Simulation summary

ωB97X-D3(BJ) run on ligand-exchange pathway from RuF₅ + SiH₂Cl₂ to RuClF₄ + SiH₂ClF in the gas phase finished: r(Ru–Cl) for the bond formed in the first product = 2.14 Å, first-product Mayer bond order for the newly created Ru–Cl bond = 1.23, Hirshfeld stockholder charge on the first product's ruthenium atom = 0.91 e, length of the new silicon–fluorine bond in the second reaction product = 1.59 Å, Mayer bond order of the second product's new silicon–fluorine bond = 1.11, q(Si) (Hirshfeld, second product) = 0.44 e
ωB97X-D3(BJ) run on ligand-exchange pathway from RuCl₄ + BH₃ to RuHCl₃ + BH₂Cl in the gas phase (remark: a ground state's spin is unsure) finished: length of the reacting Ru–Cl bond in the first reactant = 2.16 Å, Mayer bond order (MBO) of the reactive Ru–Cl bond in the first reactant = 1.10, Ru partial charge in the first reactant (Hirshfeld scheme) = 0.51 e
ωB97X-D3(BJ) run on gaseous RuCl(CO)⁻, triplet, anion of: carbonylchlororuthenium finished: ruthenium–chlorine distance = 2.410 Å, ruthenium–carbon distance = 1.801 Å, θ(C–Ru–Cl) = 180 deg
ωB97X-D3(BJ) run on the transition state of the gas-phase abstraction RuCl4 + H → RuCl3 + HCl, quartet path finished: length of the breaking Ru–Cl bond = 2.32 Å, Ru–Cl Mayer BO (bond being broken) = 0.82, forming H–Cl bond length = 1.76 Å, Mayer bond index for the forming H-Cl bond = 0.29